Calculated properties

triclinic Cu<sub>2</sub>MoWO<sub>7</sub> (P-1)
functional: DFT-PBEsol
hole mass (harmonic mean over directions): 1.515 m_e
shear modulus (Hill average): 24.72 GPa
Young's modulus (Hill average): 66.91 GPa
highest zone-centre vibration of the computed cell: 938.9 cm⁻¹
energy of mixing from Cu2Mo2O7 and Cu2W2O7 in the P-1 structure: -3.295 meV/atom
Poisson's ratio (Hill average): 0.354